We ran G0W0@r2SCAN (with r2SCAN's spin-orbit coupling added) on high-BaO5Si2 and found that its calculated lowest direct energy gap at the G0W0 level including spin–orbit interaction is 7.97 eV and its calculated energy difference between the lowest direct and fundamental quasiparticle gaps (G₀W₀ including spin–orbit coupling) is 0.00 eV.
When Sm2Tc3Si4 (P21/c) is calculated with DFT (r2SCAN) (remark: 4f moments left out), the net magnetization is 0.00 μB per atom.
We ran r2SCAN+rVV10 on a (101)-oriented surface of orthorhombic Ge2Mo and found that its electron work function is 4.61 eV.
When LiGaTeS (I212121) is calculated with r2SCAN's bands fitted to HSE06's (with spin-orbit coupling), the E_CBM − E_VBM of the bands used (HSE06+SOC) is 2.80 eV.
We ran r2SCAN+rVV10 on Mg3Te2Se (Cmc21) and found that its net magnetization is 0.00 μB per atom.
We ran hybrid DFT (HSE06) on ClGeLuO3 (C2/m) and found that its formation energy per atom is -2.43 eV/atom.
We ran DFT (r2SCAN) on CdCrInS4 (Imma) and found that its density is 4.54 g/cm3, its energy above the convex hull of competing phases is 24 meV/atom and its cohesive energy (E_coh) is 3.57 eV/atom.
When AlCuGeTe4 (I-4) is calculated with Boltzmann equation in r2SCAN, the coherence fraction κC/(κP + κC) at 300 K from r2SCAN BTE calculations is 0.78 %, the κph anisotropy ratio (max/min, 300 K, r2SCAN-BTE) is 1.03, the minimum over directions of the lattice thermal conductivity κl at 300 K from r2SCAN Boltzmann transport is 5.14 W/m-K, the average frequency-normalised phonon linewidth at 300 K (Boltzmann transport, r2SCAN) is 1.60 %, the average lattice thermal conductivity at 300 K from the Boltzmann transport equation with r2SCAN is 5.25 W/m-K and the average lattice thermal conductivity at 300 K for a grain size of 20 nm (r2SCAN) is 1.4 W/m-K.